CuSe [P4/nmm], 2D sheet, 2 layers thick by r2SCAN+D3(BJ) -> energy of cleavage 0.65 J m-2
CdI2-type HfSe₂, 2D sheet, 2 layers thick by rVV10 -> energy of cleavage 0.40 J m-2